DFT results

The (110) surface of Ru2RhAl3 (space group P4/mmm) (4.2 Å film) was studied in r²SCAN, where its work function equals 4.8 eV.

Within GGA-PBEsol, a (100)-oriented surface of V3Ru5 (space group Pbam) (5.2 Å thick layer) is found to have a work function of 4.4 eV.